According to ωB97X-D3(BJ), gaseous GeCl3I⁺ (doublet, cation of: trichloroiodogermane) has a largest Cl-Ge-I angle of 106 degrees.